First-principles data

r2SCAN+SOC run on Bi2O2Se (I4/mmm, tetragonal) (remark: The undoped crystal's own electrons and holes change the coefficient by 10 μV/K or more up to 10¹⁸ per cm³ at 600 K and up to 10¹⁹ at 900 K, and the second set's often at heavier doping and lower temperature too. Those values, of which some even have their sign reversed, hang on the gap, and on giving electrons and holes the same relaxation time. r2SCAN usually makes a gap too narrow. HSE06 gives these bands a gap of 0.82 eV) finished: 600 K intrinsic carrier concentration = 2.3e+17 cm^-3, 900 K intrinsic carrier concentration = 3e+18 cm^-3
r2SCAN+SOC run on Ag2BO2F (Cmcm) finished: 900 K intrinsic carrier concentration = 1.7e+16 cm^-3
HSE06+SOC run on pyrite-type MgTe2 finished: 900 K intrinsic carrier concentration = 4.6e+15 cm^-3
HSE06+SOC run on GeLi (I41/a, tetragonal) finished: 300 K intrinsic carrier concentration = 9.7e+19 cm^-3, 600 K intrinsic carrier concentration = 1.3e+20 cm^-3, 900 K intrinsic carrier concentration = 1.8e+20 cm^-3
r2SCAN+SOC run on MoO3 (Cmcm) finished: 900 K intrinsic carrier concentration = 4.3e+15 cm^-3
r2SCAN+SOC run on D023 InPd3 (remark: The undoped crystal's own electrons and holes change the coefficient by 10 μV/K or more up to 10²¹ per cm³ at 300 K, up to 10²¹ at 600 K and up to 10²¹ at 900 K, and the second set's often at heavier doping and lower temperature too. Those values, of which some even have their sign reversed, hang on the overlap, and on giving electrons and holes the same relaxation time) finished: 300 K intrinsic carrier concentration = 1e+21 cm^-3, 600 K intrinsic carrier concentration = 1.1e+21 cm^-3, 900 K intrinsic carrier concentration = 1.3e+21 cm^-3
HSE06+SOC run on Cd2TeSe (I-42d) finished: 900 K intrinsic carrier concentration = 6.5e+15 cm^-3
r2SCAN+SOC run on TmMgSn (I4/mmm) (remark: The undoped crystal's own electrons and holes change the coefficient by 10 μV/K or more up to 10²⁰ per cm³ at 300 K, up to 10²¹ at 600 K and up to 10²¹ at 900 K, and the second set's often at heavier doping and lower temperature too. Those values hang on the overlap, and on giving electrons and holes the same relaxation time. r2SCAN can close a real gap. In the DFT code and without spin-orbit coupling, HSE06 gives these bands no gap) finished: 300 K intrinsic carrier concentration = 2.2e+21 cm^-3, 600 K intrinsic carrier concentration = 2.2e+21 cm^-3, 900 K intrinsic carrier concentration = 2.3e+21 cm^-3
HSE06+SOC run on Sb2SnTe4 (R-3m, rhombohedral) finished: 300 K intrinsic carrier concentration = 7.2e+16 cm^-3, 600 K intrinsic carrier concentration = 1.8e+18 cm^-3, 900 K intrinsic carrier concentration = 9.7e+18 cm^-3
HSE06+SOC run on 2H-Te2W (P63/mmc, hexagonal) finished: 600 K intrinsic carrier concentration = 8.3e+15 cm^-3, 900 K intrinsic carrier concentration = 4e+17 cm^-3
HSE06+SOC run on BaP4Pd2 (I4/mmm, tetragonal) finished: 300 K intrinsic carrier concentration = 7e+20 cm^-3, 600 K intrinsic carrier concentration = 7.3e+20 cm^-3, 900 K intrinsic carrier concentration = 8.1e+20 cm^-3
HSE06+SOC run on TlScSe2 (R-3m) finished: 600 K intrinsic carrier concentration = 9.3e+15 cm^-3, 900 K intrinsic carrier concentration = 3e+17 cm^-3
r2SCAN+SOC run on ordered Hg0.5Cd0.5O (C2/m, monoclinic) (remark: The undoped crystal's own electrons and holes change the coefficient by 10 μV/K or more up to 10¹⁸ per cm³ at 900 K, and the second set's often at heavier doping and lower temperature too. Those values hang on the gap, and on giving electrons and holes the same relaxation time. r2SCAN usually makes a gap too narrow. HSE06 gives these bands a gap of 1.97 eV) finished: 600 K intrinsic carrier concentration = 7.7e+15 cm^-3, 900 K intrinsic carrier concentration = 3.7e+17 cm^-3
r2SCAN+SOC run on Cu2S3Sr2 (C2/m, monoclinic) (remark: The undoped crystal's own electrons and holes change the coefficient by 10 μV/K or more up to 10¹⁸ per cm³ at 900 K, and the second set's often at heavier doping and lower temperature too. Those values hang on the gap, and on giving electrons and holes the same relaxation time. r2SCAN usually makes a gap too narrow. HSE06 gives these bands a gap of 1.84 eV) finished: 600 K intrinsic carrier concentration = 6.1e+15 cm^-3, 900 K intrinsic carrier concentration = 3.4e+17 cm^-3
r2SCAN+SOC run on AgNa2Sb (Cmcm, orthorhombic) (remark: The undoped crystal's own electrons and holes change the coefficient by 10 μV/K or more up to 10¹⁸ per cm³ at 900 K, and the second set's often at heavier doping and lower temperature too. Those values hang on the gap, and on giving electrons and holes the same relaxation time. r2SCAN usually makes a gap too narrow. HSE06 gives these bands a gap of 0.99 eV) finished: 600 K intrinsic carrier concentration = 1.5e+16 cm^-3, 900 K intrinsic carrier concentration = 5.4e+17 cm^-3
HSE06 hybrid DFT run on Sb8Se9S3 (P-1) finished: 900 K intrinsic carrier concentration = 2e+16 cm^-3